HSE06+D3(BJ) predicts that monoclinic Ti<sub>4</sub>S<sub>6</sub>TeSe (space group Cm) (remark: doubtful: it includes the strain energy of another functional's geometry) has an energy of mixing from Ti2S3Se and Ti2S3Te in the Pm structure of 3.801 meV/atom.